Simulation summary

According to DFT (r2SCAN), Ca3PdAl3 (C2/m) has a mean atomic volume of 25.0 A^3/atom.
According to DFT (r2SCAN), Hf4AlC2 (Cmcm) has a mean atomic volume of 15.9 A^3/atom.
At the DFT (r2SCAN) level, Ba2Pt3AgGa4 (P-4m2) shows a mean atomic volume of 21.5 A^3/atom.
According to DFT (r2SCAN), Y6Ag2C (P21/c) has a mean atomic volume of 25.9 A^3/atom.
At the r²SCAN+U+rVV10 level, Rb2Mn3Br8 (R-3m) shows a mean atomic volume of 32.8 A^3/atom.
At the DFT (r2SCAN) level, Ni4Rh5 (I4/mmm) shows a mean atomic volume of 12.6 A^3/atom.
According to DFT (r2SCAN), CaAl2As2 (R-3m) has a mean atomic volume of 23.3 A^3/atom.
At the DFT (r2SCAN) level, Sr3Ir2O7 (P2/c) shows a mean atomic volume of 13.2 A^3/atom.